Simulation summary

At the DFT (PBEsol) level, orthorhombic PdNi₂ intermetallic (space group Immm) (biaxially strained by -1% in the (010) plane) shows a unit-cell parameter a of 2.579 Å, a lattice parameter b of 3.572 Å, a unit cell dimension c of 7.699 Å, a D_calc of 10.48 g/cm^3, a mean nearest-neighbour (NN) spacing of 2.516 Å and a min. Pd–1NN distance of 2.527 Å. At the DFT (r2SCAN) level, NbMoO4 (space group C2/m) (+2.4% biaxial strain in the (010) plane) shows a unit-cell parameter a of 9.544 Å, a lattice parameter b of 3.984 Å, a unit cell dimension c of 8.202 Å, a D_calc of 5.870 g/cm^3, a mean nearest-neighbour (NN) spacing of 1.987 Å and a min. Nb–1NN distance of 1.985 Å.